Q: What does rVV10 give for BiSe2 (space group P-1) (remark: doubtful)?
A: The hole mass (harmonic mean over directions) is 0.338 m_e.

Q: What does HLE17 give for Sc2YAlN4 (space group Cm)?
A: The hole mass (harmonic mean over directions) is 0.490 m_e.

Task: estimate the DFT (PBEsol) result for Al8PAs4Sb3 (space group R3m).
Answer: hole mass (harmonic mean over directions) 0.278 m_e

Task: estimate the r2SCAN+rVV10 result for SnGeSe2 (space group Pm).
Answer: hole mass (harmonic mean over directions) 0.333 m_e